- SnTi$_{2}$CaO$_{6}$ (P4/mmm, no. 123): revPBE (remark: doubtful: it includes the strain energy of another functional's geometry) ΔH$_{f}$ -2.5 eV per atom